Computed values

We ran r²SCAN on In3N2As (space group No. 156) and found that its lowest optical phonon at the zone centre (negative if imaginary) is 43.68 cm⁻¹. We ran GGA-PBEsol on K3RbBr4 (space group No. 65) (fixed K3RbCl4 cell) and found that its lowest optical phonon at the zone centre (negative if imaginary) is 28.17 cm⁻¹, its mean electronic relative permittivity is 2.804 and its long-wavelength refractive index (mean over directions) is 1.675. We ran GGA-PBEsol on Be2SSe (space group No. 122) (uniaxially strained by +0.8% along [100]) and found that its lowest optical phonon at the zone centre (negative if imaginary) is 156.4 cm⁻¹, its mean lattice thermal conductivity at 300 K is 55.80 W/(m K), its lattice thermal conductivity across the c axis at 300 K is 54.53 W/(m K), its lattice thermal conductivity along the c axis at 300 K is 58.34 W/(m K) and its mean lattice thermal conductivity at 300 K with a single isotope of each element is 71.42 W/(m K). We ran r²SCAN on niobium indium carbide (space group No. 160) and found that its lowest optical phonon at the zone centre (negative if imaginary) is 86.20 cm⁻¹. When NaICl2 (space group C2/c) (+1% biaxial strain in the (001) plane) is calculated with MACE-MPA-0 (machine-learned potential), the lowest optical phonon at the zone centre (negative if imaginary) is 33.80 cm⁻¹. We ran GGA-PBEsol on In4GeS3 (space group No. 139) (uniaxially strained by +1% along [100]) and found that its lowest optical phonon at the zone centre (negative if imaginary) is 44.66 cm⁻¹. We ran vdW-DF-cx on anti-Ruddlesden–Popper Ca4Bi2O and found that its lowest optical phonon at the zone centre (negative if imaginary) is 60.64 cm⁻¹. We ran r²SCAN on BaGaAlS4 (space group No. 125) and found that its lowest optical phonon at the zone centre (negative if imaginary) is 39.08 cm⁻¹, its mean lattice thermal conductivity at 300 K is 4.211 W/(m K), its lattice thermal conductivity across the c axis at 300 K is 2.298 W/(m K), its lattice thermal conductivity along the c axis at 300 K is 8.037 W/(m K) and its mean lattice thermal conductivity at 300 K with a single isotope of each element is 4.246 W/(m K). When tetradymite-type Te2Bi2Se (space group R-3m) is calculated with r²SCAN+D3(BJ), the lowest optical phonon at the zone centre (negative if imaginary) is 37.35 cm⁻¹. We ran PET-OMat-S (machine-learned potential) on CsGaC2S6 (space group R-3) and found that its lowest optical phonon at the zone centre (negative if imaginary) is 28.07 cm⁻¹. We ran GGA-PBEsol on Sr3LaY3O9 (space group No. 146) and found that its lowest optical phonon at the zone centre (negative if imaginary) is 59.27 cm⁻¹, its mean electronic relative permittivity is 4.043, its long-wavelength refractive index (mean over directions) is 2.011 and its birefringence (extraordinary less ordinary index) is 0.019. We ran HSE on ZrAgCu4 (space group No. 216) and found that its lowest optical phonon at the zone centre (negative if imaginary) is 106.8 cm⁻¹. We ran HSE on LaCoCd5 (space group No. 123) (remark: doubtful: the cells may be in different spin or electronic states, so their differences needn't come from the stated change) and found that its lowest optical phonon at the zone centre (negative if imaginary) is -32.61 cm⁻¹. We ran MACE-MPA-0 (machine-learned potential) on Ag2Au (space group No. 139) (+3% (001) biaxial strain, out-of-plane dimension fixed) and found that its lowest optical phonon at the zone centre (negative if imaginary) is 63.27 cm⁻¹. We ran r²SCAN+rVV10 on WHfSe3Te (space group No. 156) (fixed WTiSe3Te cell) and found that its lowest optical phonon at the zone centre (negative if imaginary) is 14.09 cm⁻¹. We ran r²SCAN on ZnIn3PTe4 (space group No. 1) and found that its lowest optical phonon at the zone centre (negative if imaginary) is 55.94 cm⁻¹. We ran r²SCAN on antiperovskite Sr3SnO (space group Pm-3m) (+0.8% uniaxial strain along [001]) and found that its lowest optical phonon at the zone centre (negative if imaginary) is 83.56 cm⁻¹. When Mo4Rh (space group No. 166) is calculated with GGA-PBEsol, the lowest optical phonon at the zone centre (negative if imaginary) is 71.42 cm⁻¹, the resistivity from phonons at 300 K (in the basal plane) is 46.80 μΩ cm, the resistivity from phonons at 300 K (along c) is 28.79 μΩ cm, the electron-phonon coupling constant λ is 1.043 and the electrons' mean free path at 300 K is 2.515 nm. When NiS2 (space group Pnnm) (on the lattice of NiSe2) is calculated with r²SCAN, the lowest optical phonon at the zone centre (negative if imaginary) is 53.82 cm⁻¹. We ran r²SCAN on Cu2InGaSe2S2 (space group No. 42) (-2.25% strain along the [010] axis, no transverse cell relaxation) and found that its lowest optical phonon at the zone centre (negative if imaginary) is 59.07 cm⁻¹. When cubic calcium fluoride (applied [110]–[001] shear of +3.38%) is calculated with DFT-LDA, the lowest optical phonon at the zone centre (negative if imaginary) is 266.4 cm⁻¹. When Hf3Si2 (space group No. 127) is calculated with GGA-PBEsol, the lowest optical phonon at the zone centre (negative if imaginary) is 97.41 cm⁻¹. We ran GGA-PBEsol on MgZnPbSnS4 (space group No. 10) and found that its lowest optical phonon at the zone centre (negative if imaginary) is 43.83 cm⁻¹. We ran GGA-PBEsol on Rh7Ga (space group No. 225) (uniaxially strained by +2.4% along [001]) and found that its lowest optical phonon at the zone centre (negative if imaginary) is 108.3 cm⁻¹. When Mn5Fe (space group No. 65) is calculated with r²SCAN (remark: doubtful), the lowest optical phonon at the zone centre (negative if imaginary) is 171.5 cm⁻¹. We ran GGA-PBEsol on Rb2AuCuSe2 (space group No. 12) (uniaxially strained by -1% along [100]) and found that its lowest optical phonon at the zone centre (negative if imaginary) is 22.46 cm⁻¹, its mean electronic relative permittivity is 5.135 and its long-wavelength refractive index (mean over directions) is 2.266. When L10 VPt (+3% (100) biaxial strain) is calculated with GGA-PBEsol, the lowest optical phonon at the zone centre (negative if imaginary) is 144.5 cm⁻¹. We ran PET-MAD-S 1.6+D3(BJ) (machine-learned potential) on AsSeCl (space group No. 156) (-1.5% (0001) biaxial strain) and found that its lowest optical phonon at the zone centre (negative if imaginary) is 100.2 cm⁻¹. When BaMgTe2 (space group No. 160) is calculated with GGA-PBEsol, the lowest optical phonon at the zone centre (negative if imaginary) is 74.43 cm⁻¹, the mean electronic relative permittivity is 7.793, the long-wavelength refractive index (mean over directions) is 2.792 and the birefringence (extraordinary less ordinary index) is 0.199. We ran SevenNet-l3i5 (machine-learned potential) on MgIn2HfO6 (space group No. 146) (uniaxially strained by -3% along [11-20]) and found that its lowest optical phonon at the zone centre (negative if imaginary) is 115.5 cm⁻¹. We ran SevenNet-l3i5 (machine-learned potential) on Al2PTaO8 (space group No. 65) and found that its lowest optical phonon at the zone centre (negative if imaginary) is 48.55 cm⁻¹. When LuScCu2O2Te2 (space group No. 99) is calculated with PBEsol+U+D3(BJ)-ATM, the lowest optical phonon at the zone centre (negative if imaginary) is 59.07 cm⁻¹, the mean electronic relative permittivity is 10.03 and the long-wavelength refractive index (mean over directions) is 3.168.